Simulation summary

At the HSE06-D3(BJ)//r²SCAN+rVV10 level, the reaction Al(CO)* + 3 F* → Al vacancy + AlF3(CO)(g) at a top Al atom (originally bonded to 2 O and 2 F) on amorphous Al2O3 with 7.2 F per nm² (1.11 nm² cell) (remark: not checked against measurements; a state may be metastable; one patch of a glass that a learned potential made; the surface is metastable, as it has a lower form) shows a desorption energy (E_des) of the etch product of 2.74 eV.
At the r²SCAN level, oxygen vacancy (V_O) close to the interface between amorphous HfO2 and amorphous InGaZn4O7 (d = 2.7 Å from interface 1 into a-InGaZn4O7, first shell 1 Ga / 3 Zn) (remark: one site in one model; includes a wider rearrangement of the stack; not converged with the cell's size; a lower structure may be missing; the same calculation in HSE06 missed its lab check) shows an effective correlation energy U_eff at charge state +1 of -1.31 eV.
According to r²SCAN, the 12 O atoms (those within 4 Å of the defect) at interstitial H (charge -1; as H on metal; nearest metals Zn at 1.7 Å, Zn at 1.7 Å, Ga at 2.8 Å, Zn at 3.4 Å and Ga at 3.5 Å) in amorphous InGaZnO4 (remark: not checked against measurements; a learned potential made the glass; usually not the lowest form at this charge; includes a lasting rearrangement of the glass; without the cell's charged background, about 0.2 eV higher per unit of positive charge) has a mean initial-state ΔEB(O 1s) relative to the same atoms with no defect of 0.04 eV.
According to PBEsol, oxygen-deficient ferroelectric o-phase ZrO2 (Pca2_1), uncompensated, O-site vacancy fraction 4.69% (Zr32O61 periodic cell, no epitaxial constraint, relaxed lattice) (remark: not checked against measurements) has a calculated band-gap energy (counting any defect levels) of 1.25 eV.